{"compound": "As1 C1 Lu3", "space_group": "Cmcm, #63", "method": "PET-OMat-S (machine-learned potential)", "enthalpy of formation [eV per atom]": -0.82}